According to optPBE-vdW, the (110) surface of MnAu2Zn in Fm-3m, no. 225 (8.9 Å film) has a magnetic moment per atom of 1.04 μB/atom. At the TM level, V2MnPd6 in C2/m, no. 12 (remark: doubtful) shows a magnetic moment per atom of 0.32 μB/atom. At the PBEsol+SOC level, the (100) surface of FeRh2Pt in I-4m2, no. 119 (3.8 Å film) shows a magnetic moment per atom of 1.04 μB/atom. According to r2SCAN+rVV10, the (101) surface of Fe5Co4Ni in P4/m, no. 83 (10.3 Å film) has a magnetic moment per atom of 2.32 μB/atom. At the DFT (PBEsol) level, Zr2Ti2CrN5 in I4mm, no. 107 (remark: not the ground state) shows a magnetic moment per atom of 0.24 μB/atom. According to MS-PBEl, Co2B in I4/mcm, no. 140 has a magnetic moment per atom of 0.85 μB/atom. Experiment gives it a saturation moment per atom of 0.507 μB (Al2Cu type, bulk magnetic measurements). According to DFT (r2SCAN), Co6PdPt3Ni6 in Fmm2, no. 42 has a magnetic moment per atom of 1.13 μB/atom. At the DFT (PBEsol) level, the (100) surface of ZrTaCoSi2 in I-4m2, no. 119 (7.5 Å film) shows a magnetic moment per atom of 0.01 μB/atom. According to DFT (PBEsol), the (11-20) surface of Cr2InCl6 in P-31m (6.2 Å film) has a magnetic moment per atom of 0.78 μB/atom. At the SCAN level, Nb2TiVS5O3 in Cm, no. 8 shows a magnetic moment per atom of 0.18 μB/atom. According to DFT (PBEsol), the (010) surface of FePt3Ga in C2/c, no. 15 (14.5 Å film) has a magnetic moment per atom of 0.73 μB/atom. At the DFT (PBEsol) level, the (100) surface of Fe5Rh in C2/m, no. 12 (17.2 Å film) shows a magnetic moment per atom of 2.30 μB/atom.